First-principles data

Crystal	Method	Remark	Hole barrier from the lower sheet into the upper [eV]
GeI2 on PdS2	r²SCAN+rVV10 with HSE06 band edges	this method failed a lab check: barrier for holes	0.102
monolayer BiBrTe stacked on monolayer WSe2	r²SCAN+rVV10 with HSE06 band edges	this method failed a lab check: barrier for holes	0.590
monolayer GeBi2Te4 stacked on monolayer BiTeI	r²SCAN+rVV10 with HSE06 band edges	unreliable, as it has next to no gap; this method failed a lab check: barrier for holes	-0.971
monolayer GeBi2Te4 stacked on monolayer ZnPS3	r²SCAN+rVV10 with HSE06 band edges	this method failed a lab check: barrier for holes	-1.489
monolayer GaSe stacked on monolayer BiITe	r²SCAN+rVV10 with HSE06 band edges	this method failed a lab check: barrier for holes	0.627